We ran DFT (r2SCAN) on CsMnTiF7 in Cmcm and found that its magnetization M is 0.50 μ_B/atom.

We ran DFT-PBEsol on Si6Ge5Sn in P3m1 (-1% uniaxial strain along [0001]) and found that its average strain perpendicular to the loading direction is 0.198 %.